First-principles data

crystal, space group, system, theory, remark, result
HfZrO4, Pc, "Ti on Hf's site next to interstitial H, polar orthorhombic phase, Hf and Zr in alternate (001) planes, charge -2, spin 1/2, about C1 symmetry", DD-PBE0 on HSE06 geometries, -, total spin population on the H atoms 0.01 electrons; total spin population on the Hf atoms 0.00 electrons; total spin population on the O atoms 0.06 electrons; total spin population on the Ti atoms 0.91 electrons; total spin population on the Zr atoms 0.02 electrons
anatase TiO2, -, "defect pair of a Mg-for-Ti substitution and a H interstitial defect, 0 charge state, S = 1/2, symmetry close to Cs", hybrid DFT (HSE06), this charge is never the stable one, total spin population on the H atoms 0.00 electrons; total spin population on the Mg atoms 0.00 electrons; total spin population on the O atoms 1.06 electrons; total spin population on the Ti atoms -0.06 electrons